compound	method	refraction index	birefringence Δn
pyrochlore Ti₂Sm₂O₇	PBEsol, of the electrons alone, at long wavelengths	2.468	0.000